DFT results

orthorhombic ordered InSe0.25S0.75(010) surface (Pmn21)
functional: r²SCAN+rVV10
ionization potential (IP): 5.44 eV

tetragonal ordered AlSb0.5P0.5 (I-42d)
functional: r²SCAN+rVV10
r2SCAN-BTE phonon thermal conductivity at room temperature, maximised over all directions: 32.69 W/m·K

tetragonal ordered Mg0.5Cd0.5GeP2 (I-4)
functional: ensemble Monte Carlo (on r²SCAN's valleys corrected by HSE06)
electron v_d (100 kV/cm): 0.68 10⁷ cm/s

wurtzite-derived WZn3N4, temperature: 300, mass of: W, mass: 96.0
functional: Boltzmann equation in r²SCAN, with W's mass set to 96
orientation-averaged phonon thermal conductivity at room temperature from the Boltzmann transport equation using r²SCAN and a modified mass for one element: 31.57 W/m·K
r2SCAN Boltzmann-transport lattice thermal conductivity κ_l along the best-conducting direction at room temperature after mass substitution on one element: 35.37 W/m·K
minimum over directions of the lattice thermal conductivity κ_l at room temperature from r2SCAN Boltzmann transport with mass substitution on one element: 28.79 W/m·K
κ_lat anisotropy ratio (max/min) at room temperature from the r2SCAN phonon BTE with mass substitution on a single element: 1.23
mean phonon thermal conductivity of the isotopically pure crystal at room temperature from the Boltzmann transport equation in r2SCAN, with the mass of one element altered: 33.26 W/m·K
r²SCAN BTE mode-averaged phonon linewidth normalized by frequency at room temperature with mass substitution on one element: 1.19 %

dimorphite (As4S3) (Pnma), (211) surface
functional: r²SCAN+rVV10
surface energy per unit area: 0.17 J m-2

cubic MgNd3O (Pm-3m)
functional: r²SCAN+rVV10
volume: 25.0 Å3/atom

BaCa6Mg6 (Immm)
functional: isotropic Eliashberg theory in PBEsol
isotropic Eliashberg T_c: 0.0 K

chalcopyrite GaAs0.5P0.5(102) surface
functional: r²SCAN+rVV10
surface energy per unit area: 0.95 J m-2